- Mg$_{2}$CaTe$_{3}$ in Immm: PET-OMAD-S (machine-learned potential) incompressibility 44 GPa
- Hf$_{2}$SrBa$_{3}$SeS$_{7}$ in P1: DFT-PBEsol incompressibility 30 GPa
- Zr$_{2}$Na$_{4}$Se$_{3}$S$_{3}$ in Cm: DFT-PBEsol incompressibility 37 GPa
- MgGeF6 in Fm-3m: PET-MAD-S 1.6 (machine-learned potential) incompressibility 88 GPa
- IrMn$_{5}$ in C2/m: DFT-PBEsol (remark: not the ground state) incompressibility 267 GPa
- VLiNa$_{2}$S$_{2}$Se$_{2}$ in P2: PET-MAD-S 1.6 (machine-learned potential) incompressibility 9 GPa
- Al$_{2}$Zn$_{2}$S$_{2}$Se$_{3}$ in P-3m1: DFT (LDA) incompressibility 44 GPa
- ZrNb2Si6 in C222: DFT-PBEsol incompressibility 171 GPa
- CoTaGe in P6$_{3}$mc: DFT-PBEsol incompressibility 200 GPa
- InCdRbF$_{6}$ in P312: SevenNet-l3i5 (machine-learned potential) incompressibility 27 GPa
- AlCu$_{3}$S$_{4}$ in I-42m: PET-MAD-S 1.6 (machine-learned potential) incompressibility 86 GPa
- InAlGa2Sb4 in Amm2: DFT-PBEsol incompressibility 49 GPa